Calculated properties

* VFeNi2 (space group P4/mmm): r2SCAN n(V 3d) per atom summed over filled states 3.9, occupied V 3d band centre relative to E_F -2.64 eV, n(Fe 3d) per atom summed over filled states 6.7, occupied Fe 3d band centre relative to E_F -3.26 eV, n(Ni 3d) per atom summed over filled states 8.8, occupied Ni 3d band centre relative to E_F -2.51 eV
* Ta2V3Al (space group R-3m): r2SCAN average QTAIM charge of Ta 0.14 e, average QTAIM charge of V -0.10 e, average QTAIM charge of Al 0.00 e
* SnN2 (space group Pa-3): r2SCAN ΔE(VB1–VB2) 0.00 eV
* Zn3Ga2Al2 (space group P-1): r2SCAN reflectance at 450 nm 80 %, reflectance at 550 nm 77 %, reflectance at 633 nm 78 %, reflectance at 650 nm 79 %
* Cs2RbK2ReO6 (space group C2/m): r2SCAN hole effective mass at 7° from [101] 4.4 m_0, hole effective mass at 9° from [10−1] 11 m_0, m*_h,b 42 m_0
* Ca6Ni2Au (space group Immm): r2SCAN reflectance at 450 nm 55 %, reflectance at 550 nm 55 %, reflectance at 633 nm 60 %, reflectance at 650 nm 62 %
* Au5Zn4Bi (space group P4/mmm): r2SCAN ratio of absorption cross-section to particle volume for a small sphere suspended in water at wavelengths of 400 to 700 nm 11 μm²/μm³, ratio of absorption cross-section to particle volume for a small sphere suspended in water at wavelengths of 700 to 1350 nm 2.4 μm²/μm³
* AmZn3As3 (space group P63/mmc): r2SCAN E_form -0.59 eV/atom
* ScAgAu2Al2 (space group P-3m1): r2SCAN stiffness coefficient c11 212 GPa, stiffness coefficient c12 99.7 GPa, stiffness coefficient c13 82.6 GPa, stiffness coefficient c33 123 GPa, stiffness coefficient c44 39.2 GPa, stiffness coefficient c14 0.2 GPa
* ordered Mg0.5Zn0.5Cu2 (space group F-43m): r2SCAN stiffness coefficient c11 150 GPa, stiffness coefficient c12 98.2 GPa, stiffness coefficient c44 46.3 GPa
* C5H6MnN8 (space group Fdd2): r²SCAN+rVV10 m_e* (DOS) 8.5 m_0, N_c at 300 K 6.3e+20 cm^-3, energy separation to the next conduction band of the same spin 0.03 eV, effective hole mass 43 m_0, hole DOS mass m_dh 11 m_0, effective density of states at the valence band edge at 300 K 9.1e+20 cm^-3
* SrPtGa (space group P63/mmc): r2SCAN reflectance at 450 nm 54 %, reflectance at 550 nm 54 %, reflectance at 633 nm 47 %, reflectance at 650 nm 47 %
* YNi2B6 (space group Immm): r2SCAN volume 9.0 Å³/atom
* C12H10N2O4SZn (space group C2/c): r²SCAN+rVV10 intralayer electron effective mass 5.7 m_0, m_e* (DOS) 13 m_0, N_c at 300 K 1.2e+21 cm^-3, ΔE to next CB 0.00 eV, effective hole mass 2.2 m_0, in-plane hole effective mass 1.5 m_0
* Na2Sn3Te6 (space group C2/m), 119Sn Mössbauer spectrum: r²SCAN+rVV10 average isomer shift relative to CaSnO3 or SnO2 2.39 mm/s
* AgZnBr3 (space group C2/m): r²SCAN+rVV10 volume 27.5 Å³/atom
* LaAuSnS (space group R-3m): r²SCAN+rVV10 ρλ figure of merit along the worst transport axis 624 ×10⁻¹⁶ Ω m²
* Sc6Zn23Si (space group Fm-3m): r2SCAN average QTAIM charge of Sc 1.51 e, average QTAIM charge of Zn -0.31 e, average QTAIM charge of Si -1.94 e
* Cs3RhCl6 (space group C2/m): r²SCAN+rVV10 n(Cs 5p) per atom summed over filled states 6.0, occupied Cs 5p band center relative to the valence band maximum -7.11 eV, n(Rh 4d) per atom summed over filled states 7.6, occupied Rh 4d band center relative to the valence band maximum -1.83 eV, n(Cl 3p) per atom summed over filled states 5.6, occupied Cl 3p band center relative to the valence band maximum -2.18 eV
* AgIr4S8 (space group C2/m): r2SCAN absorptive part of the interband relative permittivity at 3 eV 11, absorptive part of the interband relative permittivity at 5 eV 9.4
* triclinic (NH4)2Mo4O13: r²SCAN+rVV10 shifted to the HSE06 gap direct-transition absorption onset at α = 1 × 10⁴ cm⁻¹ 4.65 eV, theoretical absorption threshold measured from the band-gap energy 0.05 eV, direct-transition absorption onset at α = 10 × 10⁴ cm⁻¹ 4.92 eV, α_dir(589 nm) 0.00 per μm, ideal PCE at 0.5 μm absorber thickness (direct transitions only) 0.0 %
* Cu12Ga3Ge (space group P4/mmm): r2SCAN real permittivity ε′ at 633 nm -16, optical dielectric constant (imaginary part, 633 nm) 12
* La2Y3ScTe6 (space group C2/m): r²SCAN+rVV10 Drude plasma frequency 4.09 eV, Fermi velocity v_F (rms) 5.38 ×10⁵ m/s, ρ_0λ product 16.9 ×10⁻¹⁶ Ω m², ω_p,min 3.83 eV, largest principal plasma frequency 4.24 eV, ρ × λ (best axis) 16.1 ×10⁻¹⁶ Ω m²
* TiNb3Ga2 (space group Cmmm): r2SCAN absorptive part of the interband relative permittivity at 3 eV 20, absorptive part of the interband relative permittivity at 5 eV 9.8